With TPSS, we obtain for Ni₂B (I4/mcm, no. 140) (uniaxial strain ∥ [001]: +2.4%) a density of states within about 0.2 eV of the Fermi energy of 0.581 states/eV per atom.

With AM05, we obtain for La₅Te (P4/mmm, no. 123) a density of states within about 0.2 eV of the Fermi energy of 1.359 states/eV per atom.

With PBEsol, we obtain for Ag₂Pt₃Zn (P4/mmm, no. 123) a density of states within about 0.2 eV of the Fermi energy of 0.437 states/eV per atom, a polycrystalline shear modulus in the Voigt-Reuss-Hill approximation of 58.11 GPa, a Young's modulus (Voigt–Reuss–Hill average) of 158.5 GPa, a C11 of 305.4 GPa, a C12 of 119.9 GPa and a C13 of 168.3 GPa.

Calculations on SnSe (P3m1, no. 156) (in the unit cell of SnS) with optB88-vdW (remark: doubtful: it relaxed to a cell whose proportions differ from the given one's by over 8%) yield a density of states within about 0.2 eV of the Fermi energy of 0.147 states/eV per atom.

Calculations on CaPt3B (P4mm) with r2SCAN yield a density of states within about 0.2 eV of the Fermi energy of 0.319 states/eV per atom, an unscreened plasma energy averaged over polarisation directions of 4.683 eV, an intraband plasma frequency ωp (E ∥ ab) of 4.555 eV, a Drude plasma frequency for light polarized along c of 4.929 eV, a direction-averaged ρλ of 15.08 10⁻¹⁶ Ω m² and a basal-plane resistivity scaling figure of merit (ρ0λ) of 16.74 10⁻¹⁶ Ω m².

Calculations on CaCoSn (P4/nmm) with PBEsol yield a density of states within about 0.2 eV of the Fermi energy of 0.756 states/eV per atom, a spin polarization near EF of 19.08 %, a polycrystalline shear modulus in the Voigt-Reuss-Hill approximation of 29.50 GPa, a Young's modulus (Voigt–Reuss–Hill average) of 75.46 GPa, a C11 of 111.7 GPa and a C12 of 24.98 GPa.

With HSE06+D3(BJ), we obtain for ReWSe₃Te (P3m1, no. 156) a density of states within about 0.2 eV of the Fermi energy of 0.339 states/eV per atom.

Calculations on ZnGaAl (F4̄3m, no. 216) with LDA yield a density of states within about 0.2 eV of the Fermi energy of 0.303 states/eV per atom and an average vF of 11.51 10⁵ m/s.

Calculations on YNi₄Ga (Cmmm, no. 65) with optB88-vdW yield a density of states within about 0.2 eV of the Fermi energy of 0.556 states/eV per atom.

With HSE06, we obtain for Sc₂N (P6₃mc, no. 186) a density of states within about 0.2 eV of the Fermi energy of 0.521 states/eV per atom, a polycrystalline shear modulus in the Voigt-Reuss-Hill approximation of 61.39 GPa, a Young's modulus (Voigt–Reuss–Hill average) of 155.5 GPa, a C11 of 240.2 GPa, a C12 of 81.01 GPa and a C13 of 38.17 GPa.

With HSE06, we obtain for PdPtBr₆ (R3̄, no. 148) (in the unit cell of NiPtBr₆) (remark: doubtful: a missing or small moment may come from starting with too little spin, or none) a density of states within about 0.2 eV of the Fermi energy of 0.603 states/eV per atom.

Calculations on Ir₅Tl (Cmmm, no. 65) with BLYP yield a density of states within about 0.2 eV of the Fermi energy of 1.284 states/eV per atom.

Calculations on Co₂WSi₆ (C222, no. 21) with SCAN+rVV10 yield a density of states within about 0.2 eV of the Fermi energy of 0.706 states/eV per atom.

With r2SCAN+rVV10, we obtain for Ta₃Se₂ (I4/mmm, no. 139) a density of states within about 0.2 eV of the Fermi energy of 0.406 states/eV per atom.

Calculations on GeSe₂ (P6₃mc, no. 186) (in the unit cell of SnSe₂) with rVV10 yield a density of states within about 0.2 eV of the Fermi energy of 0.447 states/eV per atom.

Calculations on Zr2PdCu2 (I4/mmm) with AM05 yield a density of states within about 0.2 eV of the Fermi energy of 0.841 states/eV per atom.

Calculations on PtNi5Sn2 (I4/mmm) with PBEsol+SOC (remark: doubtful: the average over energy may be far from the value at the Fermi level itself, and can even change the other way) yield a density of states within about 0.2 eV of the Fermi energy of 0.579 states/eV per atom.

With r2SCAN, we obtain for V₂GeN (P6₃/mmc, no. 194) (in the unit cell of Ti₂GeN) a density of states within about 0.2 eV of the Fermi energy of 0.977 states/eV per atom.

Calculations on Ca₂LuWO₆ (C2/m, no. 12) with PBEsol yield a density of states within about 0.2 eV of the Fermi energy of 0.425 states/eV per atom, a polycrystalline shear modulus in the Voigt-Reuss-Hill approximation of 70.47 GPa, a Young's modulus (Voigt–Reuss–Hill average) of 184.4 GPa, a ν (Hill average) of 0.308, a longitudinal wave velocity of the polycrystalline aggregate of 6.018 km s⁻¹ and a transverse wave speed cT in a polycrystalline solid of 3.168 km s⁻¹.

With r2SCAN, we obtain for ZrHf₂CN₂ (Imm2, no. 44) a density of states within about 0.2 eV of the Fermi energy of 0.252 states/eV per atom, an unscreened plasma energy averaged over polarisation directions of 6.997 eV and a direction-averaged ρλ of 9.771 10⁻¹⁶ Ω m².

With SCAN+rVV10, we obtain for Hf2CoP (Amm2) a density of states within about 0.2 eV of the Fermi energy of 0.908 states/eV per atom and an average vF of 2.655 10⁵ m/s.

With TM, we obtain for Ba₂P (Fm3̄m, no. 225) a density of states within about 0.2 eV of the Fermi energy of 0.744 states/eV per atom and an average vF of 3.501 10⁵ m/s.

With LDA, we obtain for La₄Cu₃Ge (Pmm2, no. 25) (under biaxial strain of +1.6% in the (001) plane) a density of states within about 0.2 eV of the Fermi energy of 1.137 states/eV per atom.

With LDA, we obtain for Cu3Au-type Pt₃Sn (under biaxial strain of +1% in the (111) plane) a density of states within about 0.2 eV of the Fermi energy of 0.307 states/eV per atom, an average vF of 3.132 10⁵ m/s, an energy difference ΔE with respect to the unstrained lattice of 3.356 meV per atom and a half-trace of the in-plane stress tensor (compression negative) of 3.263 GPa.